DFT-r2SCAN predicts that a (101)-oriented surface of orthorhombic CrFeCoGe in No. 44 (half a plane of Fe termination above Cr and, on the other side, half a plane of Fe termination above Ge) has an average surface formation energy of 2.00 J/m^2 and an azimuthally averaged mean surface stress (tensile > 0) of 1.5 N/m.
DFT-r2SCAN predicts that a (100)-oriented surface of tetragonal YZr4N4 in No. 87 (Y termination above ZrN and, on the other side, ZrN termination above ZrN and ZrN) has an average surface formation energy of 1.90 J/m^2 and an azimuthally averaged mean surface stress (tensile > 0) of 2.7 N/m.
DFT-r2SCAN predicts that a (111)-oriented surface of L21 Pd2HfAl (Al termination above Pd and, on the other side, Pd termination above Hf) has an average surface formation energy of 1.86 J/m^2 and an azimuthally averaged mean surface stress (tensile > 0) of 0.1 N/m.
DFT-r2SCAN gives a (111)-oriented surface of cubic Ti3AlN in No. 221 (N termination above Ti3Al and, on the other side, Ti3Al termination above N) an average surface formation energy of 2.25 J/m^2 and an azimuthally averaged mean surface stress (tensile > 0) of 1.1 N/m.
DFT-r2SCAN predicts that a (001)-oriented surface of tetragonal Fe5B3 in No. 140 (B termination above 2 Fe and, on the other side, 2 Fe termination above FeB2) has an average surface formation energy of 2.63 J/m^2 and an azimuthally averaged mean surface stress (tensile > 0) of 1.0 N/m.
r2SCAN+rVV10 gives the (101) surface of AgCuCdSnSe4 in I-4 (ending in half a plane of Cu over Se and Cd and, on the other side, ending in half a plane of Cu over Se and Ag) an average surface formation energy of 0.50 J/m^2 and an azimuthally averaged mean surface stress (tensile > 0) of 0.0 N/m.
r2SCAN+rVV10 gives a (0001)-oriented surface of trigonal Zr5Te6 in No. 164 (3 Te termination above 3 Te and 7 Zr and, on the other side, 3 Te termination above 7 Zr, 3 Te, 3 Te, 3 Te and Zr) an average surface formation energy of 0.98 J/m^2 and an azimuthally averaged mean surface stress (tensile > 0) of 0.2 N/m.
DFT-r2SCAN gives a (001)-oriented surface of orthorhombic TiV2C2 in No. 71 (Ti termination above C and, on the other side, C termination above V) an average surface formation energy of 3.09 J/m^2 and an azimuthally averaged mean surface stress (tensile > 0) of -0.3 N/m.
DFT-r2SCAN predicts that a (11-20)-oriented surface of alpha-germanium nitride (half a plane of N termination above Ge) has an average surface formation energy of 2.03 J/m^2, an energy of occupied surface states above the valence band maximum of 1.05 eV, a depth of empty surface states below the conduction band minimum of 1.13 eV and an azimuthally averaged mean surface stress (tensile > 0) of 1.4 N/m.
DFT-r2SCAN predicts that a (112)-oriented surface of tetragonal silicon disulfide in No. 122 (half a plane of S termination above S and Si and, on the other side, half a plane of S termination above Si) has an average surface formation energy of 0.65 J/m^2, an energy of occupied surface states above the valence band maximum of 0.98 eV, a depth of empty surface states below the conduction band minimum of 0.54 eV and an azimuthally averaged mean surface stress (tensile > 0) of 0.5 N/m.
DFT-r2SCAN predicts that a (0001)-oriented surface of hexagonal iridium (Ir) in No. 194 (Ir termination above Ir) has an average surface formation energy of 2.44 J/m^2 and an azimuthally averaged mean surface stress (tensile > 0) of 4.9 N/m.
r2SCAN+U gives a (001)-oriented surface of monoclinic Ca2ScWO6 in No. 14 (Ca2O2 termination above 2 O and, on the other side, 2 O termination above ScW) an average surface formation energy of 1.31 J/m^2, an energy of occupied surface states above the valence band maximum of 0.18 eV and an azimuthally averaged mean surface stress (tensile > 0) of -0.3 N/m.